[RPBE on rescaled r2SCAN geometries] platinum dialuminide (space group Fm-3m), I(i) center, I takes a site of Pt and pushes that atom out, under 1 bar each of HI and H2, if no compound forms (remark: not checked against measurements; the lowest interstitial has a host atom off its site, which may take a high barrier to reach; in the undisturbed crystal it would dissolve less, bind to vacancies much more strongly and perhaps move faster): log10 of the solubility in I atoms per host atom (100 °C) = -39.3, log10 of the solubility in I atoms per host atom (400 °C) = -23.8, log10 of the solubility in I atoms per host atom (800 °C) = -16.6
[PBEsol on rescaled r2SCAN geometries] titanium disilicide (space group Cmcm), I(i) center, I takes a site of Si and pushes that atom out, under 1 bar each of HI and H2, if no compound forms (remark: not checked against measurements; the lowest interstitial has a host atom off its site, which may take a high barrier to reach; the small cell strains the interstitial, raising its energy): log10 of the solubility in I atoms per host atom (100 °C) = -119.5, log10 of the solubility in I atoms per host atom (400 °C) = -68.7, log10 of the solubility in I atoms per host atom (800 °C) = -45.1
[r2SCAN+rVV10 on rescaled r2SCAN geometries] dititanium nitride (space group P4_2/mnm), I(i) center, under 1 bar of I2, if no compound forms (remark: not checked against measurements; the lowest interstitial has a host atom off its site, which may take a high barrier to reach; in the undisturbed crystal it would dissolve less, bind to vacancies more strongly and perhaps move faster; the small cell strains the interstitial, raising its energy): log10 of the solubility in I atoms per host atom (100 °C) = -94.2, log10 of the solubility in I atoms per host atom (400 °C) = -54.3, log10 of the solubility in I atoms per host atom (800 °C) = -35.8
[RPBE on rescaled r2SCAN geometries] trinickel aluminide (space group Pm-3m), I(i) center, I takes a site of Al and pushes that atom out, under 1 bar of I2, if no compound forms (remark: not checked against measurements; run without spin, though r2SCAN would give the crystal moments; the lowest interstitial has a host atom off its site, which may take a high barrier to reach; in the undisturbed crystal it would dissolve less, bind to vacancies much more strongly and perhaps move faster; the small cell strains the interstitial, raising its energy): log10 of the solubility in I atoms per host atom (100 °C) = -86.1, log10 of the solubility in I atoms per host atom (400 °C) = -49.3, log10 of the solubility in I atoms per host atom (800 °C) = -32.1